ordered Ba0.8Sr0.2Te (R-3m), +3.6% uniaxial strain parallel to [0001] | DFT-HSE06 | mean transverse strain ε_trans: -1.102 %
tetradymite-type Bi2SeTe2 (R-3m), +3% uniaxial strain parallel to [1-100] | r2SCAN+D3(BJ) | mean transverse strain ε_trans: -0.980 %